ωB97M-V//ωB97X-D3(BJ) predicts that the gas-phase dissociation Hf(NMe2)3(OSiH3)⁻ → Hf(NMe2)3 + SiH3O⁻ (remark: not checked against measurements; the ion is at best metastable) has a dissociation energy (T = 0 K) of 2.47 eV.
ωB97M-V//ωB97X-D3(BJ) gives the gas-phase dissociation YCl2(NHtBu)⁻ → YCl2 + NHtBu⁻ (remark: not checked against measurements) a dissociation energy (T = 0 K) of 4.33 eV.
ωB97M-V//ωB97X-D3(BJ) predicts that the gas-phase dissociation SeH(NiPr2)⁻ (in loosely held pieces) → SeH⁻ + NiPr2 (remark: not checked against measurements) has a dissociation energy (T = 0 K) of 0.46 eV.
ωB97M-V//ωB97X-D3(BJ) predicts that the gas-phase dissociation SMe⁺ (rearranged) → H2CS + H⁺ (parent molecule: methanethiyl radical) (remark: not checked against measurements) has a dissociation energy (T = 0 K) of 7.82 eV.
ωB97M-V//ωB97X-D3(BJ) gives the gas-phase dissociation Sc(vinyl)3⁺ (rearranged) → Sc(vinyl)2⁺ + C2H3 (remark: not checked against measurements) a dissociation energy (T = 0 K) of 3.75 eV.
ωB97M-V//ωB97X-D3(BJ) gives the gas-phase dissociation SiMe3(NMe2)⁺ → SiMe3 + NMe2⁺ (rearranged) (remark: not checked against measurements) a dissociation energy (T = 0 K) of 2.37 eV.
ωB97M-V//ωB97X-D3(BJ) gives the gas-phase dissociation Mn(CF3)(CO)5⁻ (in loosely held pieces) → Mn(CO)5 + CF3⁻ (remark: not checked against measurements) a dissociation energy (T = 0 K) of 1.84 eV.
ωB97M-V//ωB97X-D3(BJ) predicts that the gas-phase dissociation Ni(OH)(dmamp)⁺ → Ni(dmamp) + OH⁺ (dmamp: 1-dimethylamino-2-methyl-2-propoxo) (remark: not checked against measurements) has a dissociation energy (T = 0 K) of 9.05 eV.
ωB97M-V//ωB97X-D3(BJ) gives the gas-phase dissociation MgH(NEt2)⁺ → Mg(NEt2) + H⁺ (remark: not checked against measurements) a dissociation energy (T = 0 K) of 9.50 eV.
ωB97M-V//ωB97X-D3(BJ) gives the gas-phase dissociation W(O)Et4⁻ → W(O)Et3 + C2H5⁻ (remark: not checked against measurements) a dissociation energy (T = 0 K) of 3.92 eV.
ωB97M-V//ωB97X-D3(BJ) predicts that the gas-phase dissociation GeCl2(NMe2)2⁺ → GeCl2(NMe2) + NMe2⁺ (rearranged) (remark: not checked against measurements) has a dissociation energy (T = 0 K) of 0.72 eV.
ωB97M-V//ωB97X-D3(BJ) gives the gas-phase dissociation La(vinyl)3⁺ (rearranged) → La(vinyl)2⁺ + C2H3 (remark: not checked against measurements) a dissociation energy (T = 0 K) of 3.48 eV.
ωB97M-V//ωB97X-D3(BJ) predicts that the gas-phase dissociation Zn(SMe)⁺ → Zn + SMe⁺ (rearranged) (remark: not checked against measurements) has a dissociation energy (T = 0 K) of 1.00 eV.
ωB97M-V//ωB97X-D3(BJ) predicts that the gas-phase dissociation BMe3(SMe2)⁺ → BMe2(SMe2)⁺ + CH3 (remark: not checked against measurements) has a dissociation energy (T = 0 K) of 0.21 eV.
ωB97M-V//ωB97X-D3(BJ) predicts that the gas-phase dissociation Co(MeCp)(C4H6)⁺ → Co(C4H6)⁺ + MeCp (ligand: butadiene) (remark: not checked against measurements; the double hybrid and the other functionals disagree) has a dissociation energy (T = 0 K) of 3.65 eV.
ωB97M-V//ωB97X-D3(BJ) gives the gas-phase dissociation RhCp(vtms)⁻ (rearranged) → RhCp⁻ + SiMe3(vinyl) (vtms: vinyltrimethylsilane) (remark: not checked against measurements) a dissociation energy (T = 0 K) of 2.66 eV.
ωB97M-V//ωB97X-D3(BJ) predicts that the gas-phase dissociation Ru(NMe2)3⁺ → Ru(NMe2)2 + NMe2⁺ (rearranged) (remark: not checked against measurements) has a dissociation energy (T = 0 K) of 2.25 eV.
ωB97M-V//ωB97X-D3(BJ) predicts that the gas-phase dissociation AsMe2(OtBu)⁻ → AsMe(OtBu)⁻ + CH3 (remark: not checked against measurements; the ion is at best metastable) has a dissociation energy (T = 0 K) of 1.31 eV.
ωB97M-V//ωB97X-D3(BJ) gives the gas-phase dissociation BCpMe2⁺ → BCpMe⁺ + CH3 (remark: not checked against measurements) a dissociation energy (T = 0 K) of 0.50 eV.
ωB97M-V//ωB97X-D3(BJ) predicts that the gas-phase dissociation SiH2(NMe2)2⁺ → SiH2(NMe2) + NMe2⁺ (rearranged) (remark: not checked against measurements) has a dissociation energy (T = 0 K) of 2.06 eV.
ωB97M-V//ωB97X-D3(BJ) predicts that the gas-phase dissociation LaCp2(SH)⁺ → LaCp2⁺ + SH (remark: not checked against measurements) has a dissociation energy (T = 0 K) of 0.86 eV.
ωB97M-V//ωB97X-D3(BJ) gives the gas-phase dissociation TeMe(NHtBu)⁺ → Te(NHtBu) + CH3⁺ (remark: not checked against measurements; the ion is at best metastable) a dissociation energy (T = 0 K) of 4.71 eV.
ωB97M-V//ωB97X-D3(BJ) gives the gas-phase dissociation MgCp(tBu)⁺ → MgCp + tBu⁺ (remark: not checked against measurements) a dissociation energy (T = 0 K) of 1.81 eV.
ωB97M-V//ωB97X-D3(BJ) gives the gas-phase dissociation Mo(NtBu)(NMe2)⁺ → Mo(NtBu) + NMe2⁺ (rearranged) (remark: not checked against measurements; a ground state's spin is unsure) a dissociation energy (T = 0 K) of 2.91 eV.
ωB97M-V//ωB97X-D3(BJ) predicts that the gas-phase dissociation SeCl(NHtBu)⁻ (in loosely held pieces) → Se(NHtBu) + Cl⁻ (remark: not checked against measurements) has a dissociation energy (T = 0 K) of 0.81 eV.
ωB97M-V//ωB97X-D3(BJ) predicts that the gas-phase dissociation TeCl(NHtBu)⁺ → TeCl⁺ + NHtBu (remark: not checked against measurements; the ion is at best metastable) has a dissociation energy (T = 0 K) of 3.27 eV.
ωB97M-V//ωB97X-D3(BJ) predicts that the gas-phase dissociation HfCl2(NMe2)⁺ → HfCl2 + NMe2⁺ (rearranged) (remark: not checked against measurements) has a dissociation energy (T = 0 K) of 2.89 eV.